Computed values

Compound; Symmetry; System; Functional; Remark; Result; measured
Sc2GaAl3N6; P3m1; -; HSE03; -; theoretical VBM–CBM gap 1.99 eV; -
AlBiO₄; P3₁21; -; HSE06@PBE; -; theoretical direct gap Eg,dir 2.884 eV; -
CdZnSnO₄; Pmc2₁; 16 GPa; MACE-MPA-0+D3(BJ) (machine-learned potential); -; average volume per atom 11.0 Å^3/atom; -
SnTeO₄; Cmmm; -; r2SCAN meta-GGA; -; mh* (harmonic average over directions) 0.632 m₀; -
LaGaO₃ (lanthanum gallium oxide); Imma; -; SevenNet-l3i5 (machine-learned potential); -; heat of formation -2.68 eV per atom; -
SnGe₂Si₃N₈; Pm; under uniaxial strain of -2% in the [010] direction; PET-OMat-S (machine-learned potential); -; "E_strained − E_unstrained 5.640 meV/atom; applied uniaxial stress (σ > 0 for tension) -7.580 GPa"; -
SnGeO4; Cmmm; -; SevenNet-0 (machine-learned potential); -; bulk elastic modulus 197 GPa; -
YSc₄GaN₆; Cm; biaxial ε∥ = -0.5%, (100) plane; r2SCAN meta-GGA; -; average volume per atom 11.7 Å^3/atom; -
moganite (silicon(IV) oxide); -; under uniaxial strain of +1% in the [001] direction; r2SCAN meta-GGA; -; "lattice constant a 13.84 Å; cell parameter along the b axis 4.858 Å; lattice constant c 8.811 Å; volumetric mass density 2.607 g cm⁻³; average distance from each atom to its closest neighbor 1.612 Å; shortest Si–neighbor distance in the first coordination shell 1.611 Å"; unstrained SiO2 (amorphous, fused quartz): density 2200 kg/m³ (298 K)
ZrO2; P42/nmc; -1.5% uniaxial strain along [110]; GW (G₀W₀@PBE); -; theoretical VBM–CBM gap 5.58 eV; unstrained ZrO2 (tetragonal, P42/nmc): band gap 5.8 eV
W₄SSe₇; P3m1; biaxial ε∥ = -1.2%, (0001) plane; PBE+D3(BJ); -; "mh* (harmonic average over directions) 1.075 m₀; E_strained − E_unstrained 4.484 meV/atom; half-trace of the in-plane stress tensor (compression negative) -3.040 GPa"; -
Mg₂STe; P3m1; biaxial ε∥ = +1%, (112̄0) plane; DFT (PBEsol); -; lattice strain perpendicular to the (112̄0) planes -1.002 %; -
BaCaTi2O6; Pmm2; -; SevenNet-l3i5 (machine-learned potential); -; average volume per atom 12.7 Å^3/atom; -
Zr₂SnPtS₈; -; free-standing 2D crystal, lattice parameters set to Zr₂SnPtSe₈ values; PW91; -; CBM depth below vacuum 5.53 eV; -
GaAlPSb; R3m; -; GW (G₀W₀@PBE); -; theoretical direct gap Eg,dir 0.953 eV; -
ScPdSn; F4̄3m; -; DFT-LDA; -; bulk elastic modulus 114 GPa; -
InAlO3; Cm; -; DFT (PBEsol); -; average volume per atom 11.1 Å^3/atom; -
Na₂Ge₂Se₅; Cmcm; under uniaxial strain of -2.4% in the [010] direction; HSE06 hybrid DFT; -; theoretical direct gap Eg,dir 2.642 eV; -
Sn₃ZnO₄; -; free-standing 2D crystal; DFT (PBEsol); -; "lattice constant a 4.006 Å; cell parameter along the b axis 7.245 Å; average distance from each atom to its closest neighbor 2.080 Å; thickness d from the bottommost to the topmost atom 2.383 Å"; -
Ta₂WMoC₄; Amm2; biaxial ε∥ = -3%, (010) plane; r2SCAN meta-GGA; -; "density of electronic states g(E) within roughly 0.2 eV on either side of the Fermi level 0.589 states/eV per atom; half-trace of the in-plane stress tensor (compression negative) -25.19 GPa"; -
In2Ga2AsBi3; R3m; -; MACE-MPA-0+D3(BJ) (machine-learned potential); without LO-TO splitting; highest phonon wavenumber at q = 0 (without LO–TO splitting) 196 cm-1; -
1T-stannic selenide; -; [11̄00], [0001] shear strain component = +1.8%; PBEsol+D3; doubtful: the gap is so narrow that the bands may be inverted; electron effective mass m* 0.23 m₀; SnSe2 (P-3m1): electron mass 0.4 m_e (single crystal, effective mass, n-type, uncertainty 0.2)
InGa3Te4; P3m1; -; r²SCAN+D3(BJ); -; electron effective mass m* 0.35 m₀; -
GeSi₂N₄; P2₁/m; biaxial ε∥ = +2%, (001) plane; PET-OMat-S (machine-learned potential); -; average volume per atom 11.6 Å^3/atom; -